Computed values

C vacancy near the interface of nitrided SiO2 on the polar faces of 4H-SiC, 3.8 Å into the 4H-SiC from interface 1, the Si face, (0001), of 4H-SiC against nitrided SiO2, at a site bonded to 4 Si / r²SCAN (remark: one site in one model; shallow levels aren't counted) / trap charge state in equilibrium with EF at Ev of 4H-SiC 2 e / stable charge state at the CBM of 4H-SiC -2 e